DFT results

Compound & Symmetry & System & Method & Remark & Migration barrier for interstitial H along the easiest path, by HSE06 [eV] \\
\hline
NaCl-type baria & - & - & a search for hops corrected in HSE06 (with a learned potential, which alone relaxed some or all structures) & - & 0.69 \\
double perovskite Ba$_2$ScTaO$_6$ & Fm$\bar{3}$m, cubic & ion: H, by: interstitial, directions: 1 & a search for hops corrected in HSE06 (with a learned potential, which alone relaxed some or all structures) & - & 0.498 \\
Mg2Mn2Nb2O9 & P-3c1 & - & a search for hops corrected in HSE06 (with a learned potential, which alone relaxed some or all structures) & - & 0.507 \\
Nd2Si2O7 & P21/c & - & a search for hops corrected in HSE06 (with a learned potential, which alone relaxed some or all structures) & - & 1.207 \\
MgZn$_4$O$_5$ & P3m1, trigonal & - & a search for hops corrected in HSE06 (with a learned potential, which alone relaxed some or all structures) & here with no correction for the supercell's size & 0.745 \\
ilmenite-type zinc tin trioxide & - & - & HSE06 (on a learned potential's structures, which DFT didn't relax again where its forces were small, with any size correction from that potential's own relaxations, and in HSE06's lattice) & - & 0.646 \\
strontium dodecaaluminate & P6$_3$/mmc, hexagonal & - & a search for hops corrected in HSE06 (with a learned potential, which alone relaxed some or all structures) & - & 0.646 \\
M-gadolinium orthoniobate & - & - & a search for hops corrected in HSE06 (with a learned potential, which alone relaxed some or all structures) & - & 0.411 \\
Na2MnSnO4 & P2/m & ion: H, by: interstitial, directions: 1 & a search for hops corrected in HSE06 (with a learned potential, which alone relaxed some or all structures) & - & 0.36 \\
dolomite-type SrSn(BO$_3$)$_2$ & R$\bar{3}$, rhombohedral & - & a search for hops corrected in HSE06 (with a learned potential, which alone relaxed some or all structures) & - & 0.685 \\
Ho2Ge2O7 & P41212 & ion: H, by: interstitial, directions: 1 & a search for hops corrected in HSE06 (with a learned potential, which alone relaxed some or all structures) & - & 0.544 \\
LiNO3 & R-3c & - & HSE06 (on a learned potential's structures, which DFT didn't relax again where its forces were small, with any size correction from that potential's own relaxations, and in HSE06's lattice) & - & 0.266 \\
magnesium metagermanate ilmenite & - & - & HSE06 (on a learned potential's structures, which DFT didn't relax again where its forces were small, with any size correction from that potential's own relaxations, and in HSE06's lattice) & - & 0.872 \\
cubic pyrochlore calcium pyrotantalate & - & - & HSE06 (on a learned potential's structures, which DFT didn't relax again where its forces were small, with any size correction from that potential's own relaxations, and in HSE06's lattice) & - & 1.728 \\
Sr$_3$Sn$_2$O$_7$ & Cmc2$_1$, orthorhombic & - & a search for hops corrected in HSE06 (with a learned potential, which alone relaxed some or all structures) & - & 0.378 \\
post-titanite CaGe$_2$O$_5$ & - & ion: H, by: interstitial, directions: 1 & HSE06 (on a learned potential's structures, which DFT didn't relax again where its forces were small, with any size correction from that potential's own relaxations, and in HSE06's lattice) & - & 0.567 \\
Ba$_2$MoO$_3$F$_4$ & Cc, monoclinic & ion: H, by: interstitial, directions: 1 & a search for hops corrected in HSE06 (with a learned potential, which alone relaxed some or all structures) & - & 0.391 \\
ilmenite-type zinc metatitanate & R$\bar{3}$, rhombohedral & - & a search for hops corrected in HSE06 (with a learned potential, which alone relaxed some or all structures) & - & 0.693 \\
Ba$_3$Ta$_4$O$_{12}$ & Im$\bar{3}$m, cubic & - & a search for hops corrected in HSE06 (with a learned potential, which alone relaxed some or all structures) & - & 1.66 \\
Y$_3$InO$_6$ & R$\bar{3}$, rhombohedral & ion: H, by: interstitial, directions: 1 & a search for hops corrected in HSE06 (with a learned potential, which alone relaxed some or all structures) & - & 0.94 \\